{"formula": "(11-20) BaIr surface", "sg": "R-3m, no. 166", "case": "8.7 Å film", "xc": "HSEsol", "net spin moment [μB/atom]": 0.26}
{"formula": "TiVRuSn", "sg": "F-43m", "case": "(110) surface, 8.9 Å film", "xc": "DFT (LDA)", "net spin moment [μB/atom]": 0.58}
{"formula": "(100) MnCo4Ni8 surface", "sg": "C2/m, no. 12", "case": "3.9 Å film", "xc": "DFT-PBEsol", "net spin moment [μB/atom]": 1.26}
{"formula": "(100) Fe4Pt2Pd3 surface", "sg": "C2/m, no. 12", "case": "16.0 Å film", "xc": "HSE12s", "net spin moment [μB/atom]": 1.69}
{"formula": "Ag2Cr2TiSe6", "sg": "P-31m", "case": "(10-11) surface, 8.3 Å film", "xc": "hybrid DFT (HSE06)", "net spin moment [μB/atom]": 0.55}
{"formula": "CoBr2", "sg": "P-3m1, no. 164", "case": "2D form, 2 layers", "xc": "mTASK", "net spin moment [μB/atom]": 1.00}
{"formula": "(100) FeIr2Pt surface", "sg": "I-4m2, no. 119", "case": "3.8 Å film", "xc": "DFT-PBEsol", "net spin moment [μB/atom]": 0.93}
{"formula": "Pd2Ni6N", "case": "(111) film, about 8 Å thick (on the ordered crystal's own axes), with Cu for the outermost Ni", "xc": "hybrid DFT (HSE06)", "net spin moment [μB/atom]": 0.34}
{"formula": "(110) Mn2VS4 surface", "sg": "C2/m, no. 12", "case": "9.2 Å film", "xc": "DFT (r2SCAN)", "net spin moment [μB/atom]": 1.57}
{"formula": "(10-10) UPtIn surface", "sg": "P-62m, no. 189", "case": "6.3 Å film", "xc": "DFT (LDA)", "net spin moment [μB/atom]": 0.89}
{"formula": "FeIrPt6", "sg": "I4/mmm, no. 139", "xc": "DFT-PBEsol", "net spin moment [μB/atom]": 0.56}
{"formula": "CoNiCu4", "sg": "Cm, no. 8", "xc": "DFT-PBEsol", "net spin moment [μB/atom]": 0.28}
{"formula": "Fe8N", "case": "(101) film, about 8 Å thick", "xc": "DFT-PBEsol", "net spin moment [μB/atom]": 2.08}
{"formula": "(0001) Fe7Co2 surface", "sg": "P-3m1, no. 164", "case": "14.6 Å film", "xc": "r²SCAN+rVV10", "net spin moment [μB/atom]": 2.52}
{"formula": "Ir4Al", "case": "(100)-cut slab, about 9 Å thick ({310} on the underlying cubic axes), with Co for the outermost Ir", "xc": "PBEsol+SOC", "net spin moment [μB/atom]": 0.28}
{"formula": "Ba2RhNi", "sg": "R3m", "xc": "HISS", "net spin moment [μB/atom]": 0.29}